Q: What does r²SCAN-D4//ωB97X-D3(BJ) give for the pre-reaction complex of the gas-phase protolysis TaCl5 + (CH3)3CNH2 → Ta((CH3)3CNH)Cl4 + HCl (in the singlet electronic state) (remark: not checked against measurements)?
A: The enthalpy minus the summed enthalpies of the isolated reactants, all at 298 K is -117.6 kJ/mol.

Task: estimate the ωB97M-V//ωB97X-D3(BJ) result for the product complex of the gas-phase protolysis Ru(C2H5)Cp(CO)2 + CH3OH → Ru(C2H5)(CH3O)(CO)2 + CpH (in the singlet electronic state) (remark: not checked against measurements).
Answer: enthalpy minus the summed enthalpies of the isolated reactants, all at 298 K 105.4 kJ/mol

Task: estimate the PW6B95-D3(BJ)//ωB97X-D3(BJ) result for the entrance-channel complex of the gas-phase MoCl5 + C6H5OH → Mo(OC6H5)Cl4 + HCl reaction (doublet; second reactant: a molecular model of a phenolic hydroxyl; surface modeled: an oxidised carbon mask, or a resist) (remark: not checked against measurements).
Answer: enthalpy minus the summed enthalpies of the isolated reactants, all at 298 K -50.2 kJ/mol

Q: What does r²SCAN-D4//ωB97X-D3(BJ) give for a ligand-transfer intermediate in the gas-phase reaction CoCl2 + AlH3 → CoHCl + AlH2Cl (quartet, with both the old and the new bonds) (remark: not checked against measurements)?
A: The enthalpy minus the summed enthalpies of the isolated reactants, all at 298 K is -153.0 kJ/mol.

Task: estimate the r²SCAN-D4//ωB97X-D3(BJ) result for the product complex of the gas-phase reaction Al(CH3CH(CH3)O)(CH3)2 + SiH(OSiH3)3 → AlH(CH3CH(CH3)O)(CH3) + Si(CH3)(OSiH3)3 (singlet; second reactant: a molecular model of a hydride; surface modeled: silica) (remark: not checked against measurements).
Answer: enthalpy minus the summed enthalpies of the isolated reactants, all at 298 K -110.8 kJ/mol

Task: estimate the PBE0-D3(BJ)//ωB97X-D3(BJ) (ωB97X-V for some structures) result for the product complex of the gas-phase ligand exchange MoF6 + Al(N(CH3)2)3 → Mo(N(CH3)2)F5 + Al(N(CH3)2)2F (in the singlet electronic state) (remark: not checked against measurements).
Answer: enthalpy minus the summed enthalpies of the isolated reactants, all at 298 K -198.2 kJ/mol

Q: What does ωB97M-V//ωB97X-D3(BJ) give for the prereaction complex for the ligand exchange RuF5(g) + SiH2Cl2(g) → RuClF4(g) + SiH2ClF(g) (spin-3/2 state) (remark: not checked against measurements)?
A: The enthalpy minus the summed enthalpies of the isolated reactants, all at 298 K is -85.7 kJ/mol.

Task: estimate the ωB97M-V//ωB97X-D3(BJ) result for the reactant complex of the gas-phase reaction Hf(CH3O)(MeCp)2(CH3) + B(OH)(OSiH3)2 → Hf(OB(OSiH3)2)(MeCp)2(CH3) + CH3OH (singlet; second reactant: a molecular model of boron's hydroxyl; surface modeled: silica) (remark: not checked against measurements).
Answer: enthalpy minus the summed enthalpies of the isolated reactants, all at 298 K -43.2 kJ/mol

Task: estimate the ωB97M-V//ωB97X-D3(BJ) result for the reactant complex of the gas-phase ligand exchange Pt(CH2CHCH2)2 + Al(CH3)3 → Pt(CH2CHCH2)(CH3) + Al(CH2CHCH2)(CH3)2 (singlet) (remark: not checked against measurements).
Answer: enthalpy minus the summed enthalpies of the isolated reactants, all at 298 K -48.7 kJ/mol

Task: estimate the ωB97M-V//ωB97X-D3(BJ) result for the prereaction complex for the ligand exchange RhF6(g) + Al(CH3)2Cl(g) → RhClF5(g) + Al(CH3)2F(g) (spin-3/2 state) (remark: not checked against measurements).
Answer: enthalpy minus the summed enthalpies of the isolated reactants, all at 298 K -372.7 kJ/mol

Task: estimate the PW6B95-D3(BJ)//ωB97X-D3(BJ) result for the reactant complex of the gas-phase oxidative addition Mo(CH2CHCH2)Cp(CO) + SiH2Cl2 → MoH(CH2CHCH2)(SiHCl2)Cp(CO) (in the singlet electronic state) (remark: not checked against measurements).
Answer: enthalpy minus the summed enthalpies of the isolated reactants, all at 298 K -67.1 kJ/mol

Q: What does PW6B95-D3(BJ)//ωB97X-D3(BJ) give for the reactant complex of the gas-phase ligand exchange MoO2F2 + AlI3 → MoO2FI + AlFI2 (singlet) (remark: not checked against measurements)?
A: The enthalpy minus the summed enthalpies of the isolated reactants, all at 298 K is -99.8 kJ/mol.